NbN (space group Fm-3m), under a constant hydrostatic tension of 2 GPa, in tension along [111], other stresses relaxed, stress and strain counted from the hydrostatic state
functional: DFT (r2SCAN)
remark: in r2SCAN the structure is unstable, or nearly so, even before it's strained
length of the most stretched Nb–N bond at 12.5% tensile strain: 2.242 angstrom
length of the most stretched Nb–N bond at 15% tensile strain: 2.252 angstrom
length of the most stretched Nb–N bond at 17.5% tensile strain: 2.265 angstrom
length of the most stretched Nb–N bond at 20% tensile strain: 2.279 angstrom
length of the most stretched Nb–N bond at 22.5% tensile strain: 2.296 angstrom
length of the most stretched Nb–N bond at 25% tensile strain: 2.313 angstrom